Compound, Space group, Method, Calculated smallest direct gap [eV], Hole mass (harmonic mean over directions) [m_e]
Rb2HgSe2, "C2/m, No. 12", DFT-HSE06, 2.389, 1.032